Computed values

Compound  Space group  System  Functional  Remark  Result
HfTiN  Cmmm, #65  +2.4% uniaxial strain parallel to [001]  DFT (PBEsol)  -  longest Ti bond length in the first coordination shell 2.109 Å; ⟨ε⊥⟩ -0.509 %
FeB-type TiSi  -  -  DFT (PBEsol)  -  longest Ti bond length in the first coordination shell 2.741 Å
B11 TiCu  -  +1.5% uniaxial strain parallel to [110]  DFT (r2SCAN)  doubtful  longest Ti bond length in the first coordination shell 3.128 Å
Ti2RuIrO8  Cmm2, #35  -1% uniaxial strain parallel to [010]  DFT (PBE)  -  longest Ti bond length in the first coordination shell 2.047 Å; ⟨ε⊥⟩ 0.271 %
HfTi5Si6  Pmmm, #47  external pressure of 10 GPa  DFT (r2SCAN)  -  longest Ti bond length in the first coordination shell 2.828 Å; relative volume change -6.463 %
TiNbCo4Al2  Pmm2, #25  -  DFT (PBEsol)  -  longest Ti bond length in the first coordination shell 2.740 Å
TiPt3Se8  C2/m, #12  (100) biaxial strain, ε = -2.4%  r2SCAN+D3(BJ)  -  longest Ti bond length in the first coordination shell 2.561 Å; strain along the (100) plane normal 4.909 %
TiOCl  Pmmn, #59  (001) biaxial strain, ε = -3%  r2SCAN+D3(BJ)  -  longest Ti bond length in the first coordination shell 2.091 Å; strain along the (001) plane normal 3.840 %
Nb3TiO8  Cmmm, #65  -  DFT (PBE)  -  longest Ti bond length in the first coordination shell 2.036 Å
HfZr2TiSi4  Pmm2, #25  external pressure of 8 GPa  DFT-LDA  -  longest Ti bond length in the first coordination shell 2.869 Å; relative volume change -6.573 %
TiNbGe2  Cmmm, #65  external pressure of 5 GPa  DFT (r2SCAN)  -  longest Ti bond length in the first coordination shell 2.570 Å; relative volume change -3.357 %
Ba2TiPbO6  Amm2, #38  -  DFT (PBEsol)  -  longest Ti bond length in the first coordination shell 1.917 Å
brookite (TiO2)  -  -  DFT (PBE)  -  longest Ti bond length in the first coordination shell 2.095 Å
Ti3Cr3S  Cm  +2.4% biaxial strain in the (010) plane  DFT-LDA  -  longest Ti bond length in the first coordination shell 3.134 Å; strain along the (010) plane normal -2.022 %
HfTi3Si4  Pm  +0.5% biaxial strain in the (001) plane  DFT (PBEsol)  -  longest Ti bond length in the first coordination shell 2.811 Å; strain along the (001) plane normal -0.432 %
BaPbTi2O6  Amm2  -0.75% biaxial strain in the (001) plane  DFT (PBEsol)  -  longest Ti bond length in the first coordination shell 2.154 Å; strain along the (001) plane normal 0.499 %